compound & case & functional & remark & isotropic component of the aluminum-27 hyperfine interaction [MHz] & ²⁷Al dipolar hyperfine coupling b (A$_∥$ = a$_{iso}$ + 2b) [MHz] \\
\hline
AlN & defect pair of a substitutional C impurity at the N site and a substitutional Mg impurity at the Al site, charge -1, spin 1/2, about C3v symmetry, nucleus: Al with 4 N at 1.86 to 1.91 Å, 4.92 Å from the atom with the most spin, mean of 3 alike & DD-PBE0 on HSE06 geometries & the isotropic part lacks core polarization & 1.82 & 0.46 \\
sapphire (Al$_2$O$_3$) & substitutional Ru impurity at the Al site, charge +2, spin 3/2, about C3 symmetry, nucleus: Al with 6 O at 1.84 to 1.96 Å, 3.33 Å from the atom with the most spin, mean of 3 alike & PBEsol on HSE06 geometries & the isotropic part lacks core polarization & 2.29 & 0.86 \\